DFT results

Nb₃TaN₄ in No. 187, biaxial ε∥ = +1.5%, (0001) plane
functional: PBE
unit-cell parameter a: 3.002 Å
c-axis length: 11.49 Å
crystal density: 9.551 g/cm3
mean distance to the closest neighbouring atom: 2.248 Å
shortest Ta–neighbor distance in the first coordination shell: 2.247 Å
largest Ta–ligand distance in the first coordination shell: 2.247 Å

Ga5P3As2 in R3m, +0.5% uniaxial strain along [0001]
functional: PBEsol
unit-cell parameter a: 3.903 Å
c-axis length: 48.09 Å
crystal density: 4.643 g/cm3
mean distance to the closest neighbouring atom: 2.380 Å
shortest P–neighbor distance in the first coordination shell: 2.359 Å
largest P–ligand distance in the first coordination shell: 2.381 Å